Calculated properties

pyrochlore calcium pyrotantalate, -4.5% [111] uniaxial strain, lateral dimensions fixed / B3LYP+SOC / computed band gap 3.97 eV
LaTiPt2Zn (space group I-4m2) / r2SCAN+rVV10 / computed band gap 0.00 eV
Al7P5Sb2 (space group R3m) / HSEsol / computed band gap 0.69 eV
ordered Ba0.5Ca0.5CuAs0.5P0.5 (space group C2/m) / r2SCAN / computed band gap 0.00 eV
MgCd4Se2Te3 (space group R3m) / HSE06 / computed band gap 1.23 eV
SnPtS2TeSe (space group C2/m), uniaxial strain ∥ [010]: +2.4% / LDA / computed band gap 0.27 eV
Zn2SnS4 (space group I-4) / HSE06 / computed band gap 2.63 eV
Cs3WO3F3 (space group R3) / r2SCAN / computed band gap 5.06 eV
CsRbNa2TiTe4 (space group P2) / HISS / computed band gap 2.32 eV
TaMoCo6 (space group P-6m2), on the lattice of TaMoRh6 / HSE06 / computed band gap 0.00 eV
Zn2SnO4 (zinc orthostannate) (space group Cmmm) / optB88-vdW / computed band gap 0.27 eV
GaAl2P3 (space group P3m1), uniaxial strain ∥ [0001]: -2.4% / WC / computed band gap 1.25 eV
MgS (magnesium sulfide) (space group P4_2/mnm), biaxially strained by +2% in the (110) plane / DSH / computed band gap 5.27 eV
TiMnNiAl (space group F-43m) / HSE06 (remark: doubtful) / computed band gap 0.50 eV
In2Ga5P3As4 (space group R3m) / LC-ωPBE / computed band gap 5.91 eV
Ba2CoAgC (space group P4/mmm), at 6 GPa / vdW-DF2 / computed band gap 0.00 eV
BaAs2Bi (space group C2/m) / ωB97X / computed band gap 4.37 eV
InGa2Al2N5 (space group Cm) / evGW@r2SCAN / computed band gap 3.14 eV
ordered In0.8Al0.2N (space group I-4m2) / B3LYP / computed band gap 1.47 eV
ordered K0.5Na0.5Mg0.5Zn0.5P (space group Pmm2) / AM05 / computed band gap 0.98 eV
KNCO (space group R3m) / WC / computed band gap 4.62 eV
IrSCl (space group P3m1) / rVV10 / computed band gap 1.31 eV
Sr2LaNi (space group P4mm) / r2SCAN+rVV10 / computed band gap 0.00 eV
ordered Mg0.75Zn0.25O (space group Cmmm), biaxially strained by -2% in the (001) plane / GW (G0W0@HSE06) / computed band gap 6.75 eV
ordered K0.4Li0.6I (space group C2/m), applied [001]–[010] shear of +1.8% / r2SCAN / computed band gap 4.64 eV
InAlN2 (space group R-3m), at 12 GPa / PBEsol+D3(BJ) / computed band gap 2.43 eV [experiment: Al0.5In0.5N (alloy, wurtzite, P63mc): optical gap = 2.56 eV (film, sputtered on sapphire, degenerate n-type 10^20-10^21 cm-3, Burstein-Moss shifted)]
LaLu3S8 (space group P1) / AM05 / computed band gap 1.76 eV
Zr3In (space group Pmmm) / HSE06 / computed band gap 0.00 eV
LiYPdSi (space group F-43m) / BEEF-vdW / computed band gap 0.43 eV
SnP3 (space group Pmm2), on the lattice of SnAs3 / LDA / computed band gap 0.00 eV
Ge3S5Te (space group P31m) / rSCAN / computed band gap 0.39 eV
SrZrAs2O8 (space group C2/m) / PBE0+SOC / computed band gap 6.24 eV